{"compound": "Y5Sb2Te2", "space_group": "Cmce", "method": "r2SCAN+rVV10", "J_s [T]": 0.039, "Fermi-level spin polarization [%]": -37}